Ti3C2N in P63/mmc was studied in anisotropic Eliashberg theory in PBEsol, where its Tc obtained by solving the anisotropic Eliashberg equations equals 0.6 K.

Within anisotropic Eliashberg theory in PBEsol, RuSn2 in Fm-3m is found to have a Tc obtained by solving the anisotropic Eliashberg equations of 8.2 K.

Within anisotropic Eliashberg theory in PBEsol, Ba2Sr in Cmcm is found to have a Tc obtained by solving the anisotropic Eliashberg equations of 0.0 K.

Within anisotropic Eliashberg theory in PBEsol, YZrN2 in I41/amd is found to have a Tc obtained by solving the anisotropic Eliashberg equations of 3.9 K.

LaGeSi in I41md was studied in anisotropic Eliashberg theory in PBEsol, where its Tc obtained by solving the anisotropic Eliashberg equations equals 4.2 K.

Pt4Ag4Hg in I4/mmm was studied in anisotropic Eliashberg theory in PBEsol, where its Tc obtained by solving the anisotropic Eliashberg equations equals 0.0 K.

Yb2IrIn8 in P4/mmm was studied in anisotropic Eliashberg theory in PBEsol, where its Tc obtained by solving the anisotropic Eliashberg equations equals 0.0 K.

LiYPt2As2 in P63/mmc was studied in anisotropic Eliashberg theory in PBEsol, where its Tc obtained by solving the anisotropic Eliashberg equations equals 2.7 K.